Computed values

The reaction [C6H5N]H* + MoO2Cl2 → [C6H5N]MoO2Cl* + HCl at a full inhibitor layer of aniline (bound by aniline → C6H6N* + H*; 1.4 per nm²) on dried amorphous SiO2, with strained, exposed Si and 1.4 free OH per nm² (1.45 nm² cell) was studied in r²SCAN+rVV10 (remark: not checked against measurements; one patch of a glass that a learned potential made; the slab has a lower form), where its saddle-point energy relative to the isolated reactants equals 0.49 eV, its ΔE‡ (from the adsorbed state) equals 1.28 eV, its reaction energy from the separated reactants to the adsorbed products equals -0.03 eV and its reaction energy between isolated reactants and isolated products equals 0.35 eV.
Within optB88-vdW//r²SCAN+rVV10, the reaction Hf(NEtMe)4 → HfC12H32N4(H)* (in which the surface's O-H bond parts, with what it took from the surface in brackets; Hf(NEtMe)4 = tetrakis(ethylmethylamido)hafnium) at a full inhibitor layer of (dimethylamino)trimethylsilane (bound by SiMe3(NMe2) + H* → SiC3H9* + C2H7N; 2.5 per nm²) on amorphous HfO2 surface with an OH density of 6.7 nm⁻² (slab cell with a surface area of 1.19 nm²) (remark: not checked against measurements; an unconfirmed saddle; one patch of a glass that a learned potential made) is found to have a saddle-point energy relative to the isolated reactants of -0.64 eV, a ΔE‡ (from the adsorbed state) of 0.67 eV and a ΔE‡ shift of the TS level by the inhibitor (inhibited − uninhibited, best site on each) of 1.10 eV.
The reaction O-H* + MoOF4 → O-MoOF3* + HF on amorphous Al2O3 with 7.2 OH per nm² (1.11 nm² cell) was studied in ωB97M-V//r²SCAN+rVV10 (remark: r2SCAN+rVV10 missed its lab check on barriers; one patch of a glass that a learned potential made; other bonds change too; the slab has a lower form), where its saddle-point energy relative to the isolated reactants equals -1.22 eV.
Within ωB97M-V//r²SCAN+rVV10, the reaction N-H* + HfCp(NMe2)3 → N-Hf(C5H5)(NMe2)2* + HNMe2 (HfCp(NMe2)3 = (cyclopentadienyl)tris(dimethylamido)hafnium) at a full inhibitor layer of benzotriazole (bound by benzotriazole + NH2* → C6H4N3* + NH3; 3.4 per nm²) on a-Si3N4 with 4.3 NH2/nm² and 4.3 NH/nm² (slab cell with a surface area of 1.16 nm²) (remark: not checked against measurements; from a constrained structure, not a true saddle; its edge-sharing tetrahedra may be unusually reactive; one patch of a glass that a learned potential made; the slab has a lower form) is found to have a saddle-point energy relative to the isolated reactants of 4.46 eV, a ΔE‡ (from the adsorbed state) of 5.32 eV and a ΔE‡ shift of the TS level by the inhibitor (inhibited − uninhibited, best site on each) of 5.00 eV.
The reaction AlCl3 → AlCl2* + Cl* at a full inhibitor layer of butanethiol (bound by BuSH → C4H9* + S* + ½ H2; 2.7 per nm²) on bare W(110) (1.48 nm² cell) was studied in rev-vdW-DF2//r²SCAN+rVV10 (remark: not checked against measurements; an unconfirmed saddle; the inhibitors move aside, over an unknown barrier), where its saddle-point energy relative to the isolated reactants equals -1.39 eV and its ΔE‡ (from the adsorbed state) equals 0.30 eV.
The reaction Hf(NEtMe)4 → C12H31HfN4* + H* (by C-H scission; Hf(NEtMe)4 = tetrakis(ethylmethylamido)hafnium) at a full inhibitor layer of 3-hexyne (bound by hexyne → C6H9* + ½ H2; 3.2 per nm²), less one molecule per cell, on bare Ru(0001) surface (slab cell with a surface area of 1.57 nm²) was studied in rev-vdW-DF2//r²SCAN+rVV10 (remark: not checked against measurements; an unconfirmed saddle), where its saddle-point energy relative to the isolated reactants equals 0.41 eV, its ΔE‡ (from the adsorbed state) equals 1.04 eV and its ΔE‡ shift of the TS level by the inhibitor (inhibited − uninhibited, best site on each) equals 3.12 eV.
The reaction Ru(tmm)(CO)3 → Ru(tmm)(CO)2* + CO* (Ru(tmm)(CO)3 = tricarbonyl(trimethylenemethane)ruthenium) at a full inhibitor layer of butanethiol (bound by BuSH → C4H9S* + ½ H2; 5.4 per nm²) on bare Pt(111) surface (slab cell with a surface area of 1.67 nm²) was studied in r²SCAN+rVV10 (remark: not checked against measurements; from a constrained structure, not a true saddle), where its saddle-point energy relative to the isolated reactants equals 3.33 eV, its ΔE‡ (from the adsorbed state) equals 3.76 eV and its ΔE‡ shift of the TS level by the inhibitor (inhibited − uninhibited, best site on each) equals 7.03 eV.
The reaction RuO4 → RuO3* + O* at a full inhibitor layer of thiophene (bound by thiophene → C4H3S* + ½ H2; 3.9 per nm²), less one molecule per cell, on clean TiN(100) (slab cell with a surface area of 1.78 nm²) was studied in rev-vdW-DF2//r²SCAN+rVV10 (remark: not checked against measurements; an unconfirmed saddle; its electronic state is in doubt; other bonds change too), where its saddle-point energy relative to the isolated reactants equals -5.01 eV and its ΔE‡ shift of the TS level by the inhibitor (inhibited − uninhibited, best site on each) equals 0.61 eV.